Calculated properties

Within HSE06+D3(BJ), As$_{2}$Sb$_{2}$S$_{3}$ (space group #166) is found to have a volume of 21.5 Å³ per atom.
Within HSE06, CaPd2AgZn2 (space group P-3m1) is found to have a lowest optical phonon at the zone centre (negative if imaginary) of 66.61 cm⁻¹.
CsScS$_{2}$ (space group #194) was studied in LDA, where its volume equals 24.1 Å³ per atom.
Rb2Ga2SiGe (space group P-6m2) (under biaxial strain of +1% in the (0001) plane) was studied in r²SCAN, where its theoretical band gap equals 0.33 eV.
Within PET-MAD-S 1.6 (machine-learned potential), FrRbK$_{2}$OBr$_{2}$ (space group #107) is found to have a lowest optical phonon at the zone centre (negative if imaginary) of 35.65 cm⁻¹.
GaPOSe$_{2}$S (space group #1) was studied in TASK, where its mean electron effective mass equals 1.06 electron masses.
Cs$_{3}$SeO$_{4}$F (space group #215) (at the lattice parameters of Cs$_{3}$TeO$_{4}$F) was studied in SevenNet-0 (machine-learned potential) (remark: without LO-TO splitting), where its highest zone-center phonon frequency equals 772 cm⁻¹.
BaSrZnO$_{2}$Br$_{2}$ (space group #8) was studied in GGA-PBEsol, where its formation energy equals -2.25 eV per atom.
NaCl$_{2}$F (space group #123) was studied in LDA, where its static dielectric constant equals 10.4.
Within r²SCAN, NaKHgTe (space group #216) is found to have a formation energy of -0.83 eV per atom.
Ba$_{2}$LuAuO$_{6}$ (space group #225) was studied in r²SCAN, where its theoretical band gap equals 1.90 eV.
ordered PbZnS$_{0.5}$Se$_{1.5}$ (space group #160) was studied in MACE-MPA-0 (machine-learned potential) (remark: without LO-TO splitting), where its highest zone-center phonon frequency equals 209 cm⁻¹.
Within LDA+SOC, ordered AgBTe$_{0.5}$SSe$_{0.5}$ (space group #5) (+3.6% biaxial strain in (001), no Poisson relaxation) is found to have a theoretical smallest direct gap of 1.238 eV.
ordered Zr$_{0.5}$Ti$_{0.5}$CoCuIn (space group #115) (+0.8% biaxial strain parallel to (110)) was studied in HSE12s+SOC, where its density of states within about 0.2 eV of the Fermi level equals 0.407 states/eV per atom, its energy relative to the unstrained cell equals 1.008 meV/atom and its mean in-plane stress, positive in tension equals 1.287 GPa.
Hf2Ni (space group I4/mcm) was studied in GGA-PBEsol, where its lowest optical phonon at the zone centre (negative if imaginary) equals 93.82 cm⁻¹.
Within r²SCAN, HfGeO$_{4}$ (hafnium germanate) (space group #65) (+3% biaxial strain parallel to (001)) is found to have a lattice constant a of 6.681 Å, a lattice constant b of 6.822 Å, a lattice constant c of 2.994 Å, a density of 7.670 g/cm³, a mean distance to the nearest neighbour of 1.965 Å and a shortest distance from O to its first shell of neighbours of 1.948 Å.